Ruddlesden-Popper SrLa<sub>2</sub>Al<sub>2</sub>O<sub>7</sub>, Mg<sub>La</sub> by r2SCAN with HSE06 band edges (remark: further charges may be stable) → free-to-bound emission linewidth at 300 K (electron capture in charge state 0) 0.61 eV
Zr<sub>3</sub>SiO<sub>8</sub> (I-42m), Cl<sub>O</sub>, Wyckoff position 8i (0.2, 0.2, 0.42) by r2SCAN with HSE06 band edges (remark: further charges may be stable) → number of unpaired electrons per defect of charge +1 0.00, number of unpaired electrons per defect of charge 0 1
HoAu<sub>4</sub> (I4/m), (1 1 0) surface, outermost layer Au, subsurface Au and Ho by DFT (r2SCAN) → surface relaxation Δz of the outer Au atoms (relative to the slab center, outward positive) -0.12 angstrom
MgZn2N2 (P-3m1), Mg vacancy by hybrid DFT (HSE06) (remark: further charges may be stable) → (0/-) acceptor level above the valence band 0.01 eV, (0/-) acceptor level below the conduction band 1.44 eV, (-/2-) double acceptor level above the valence band 0.06 eV, (-/2-) double acceptor level below the conduction band 1.39 eV
NiPtF<sub>6</sub> (R-3) by r2SCAN+U → E<sub>hull</sub> 0.0 meV/atom, density 6.38 g/cc, ΔE<sub>f</sub> with SOC -1.875 eV/atom; vs experimental value: density = 6.35 g/cm³ (LiSbF6 type, powder)
ZrVO4 (I41/a), (001) surface, ending in 2 O over ZrV, from the bulk band edges by hybrid DFT (HSE06) → E<sub>vac</sub> − E<sub>VBM</sub> 6.6 eV
Sc<sub>2</sub>WO<sub>6</sub> (P4<sub>2</sub>/mnm), (1 0 0) surface, outermost layer O, subsurface 2 O by DFT (r2SCAN) → γ<sub>surf</sub> 1.1 J/m2
4H-silicon carbide, P<sub>Si</sub>-Ga<sub>Si</sub> complex by DFT (r2SCAN) → binding energy for (Ga<sub>Si</sub>–P<sub>Si</sub>)<sup>×</sup> from Ga<sub>Si</sub>′ + P<sub>Si</sub><sup>•</sup> (positive means attraction) 0.51 eV
Ba<sub>8</sub>HfTi<sub>7</sub>O<sub>24</sub> (I4mm), (1 0 0) surface, outermost layer HfTi<sub>7</sub>O<sub>16</sub>, subsurface Ba<sub>8</sub>O<sub>8</sub>, from the bulk band edges by hybrid DFT (HSE06) → E<sub>vac</sub> − E<sub>VBM</sub> 7.3 eV
2H-tungsten diselenide, (0001) surface, outermost layer Se, subsurface W by r2SCAN+rVV10 → surface relaxation Δz of the outer Se atoms (relative to the slab center, outward positive) 0.00 angstrom
Sr2ZnS3 (Pnma), S vacancy, site 4c at 0.37 0.25 0.57 by r2SCAN with HSE06 band edges (remark: further charges may be stable) → number of unpaired electrons per defect of charge +2 0.00, number of unpaired electrons per defect of charge +1 1, number of unpaired electrons per defect of charge 0 0.00
Bi<sub>2</sub>MgO<sub>6</sub> (magnesium bismuthate) (P4<sub>2</sub>/mnm), Al<sub>Mg</sub>, chemical potentials set by the host's decomposition products by r2SCAN with HSE06 band edges (remark: further charges may be stable) → defect formation energy at mid-gap -0.57 eV
Pb3ZrTi2O9 (Pmm2), (010) surface, ending in half a plane of PbO over TiO2, PbO and ZrO2, from the bulk band edges by hybrid DFT (HSE06) → CBM depth below vacuum 2.3 eV
Sr2Bi2O2Se3 (C2/m), (001) surface, ending in half a plane of Se over Bi, from the bulk band edges by DFT (r2SCAN) → E<sub>vac</sub> − E<sub>VBM</sub> 4.8 eV
magnesite (magnesium carbonate) (R-3c), Li<sub>i</sub> by r2SCAN with HSE06 band edges (remark: further charges may be stable) → number of unpaired electrons per defect of charge +1 0.00, number of unpaired electrons per defect of charge 0 1
Ca<sub>4</sub>AsNTe (Cmcm), V<sub>Ca</sub><sup>×</sup>, 4c position, (x, y, z) = (0, 0.4, 0.25), calcium-rich environment by r2SCAN+rVV10 → unrelaxed defect formation energy 4.47 eV, change in net magnetisation 0.0 μ_B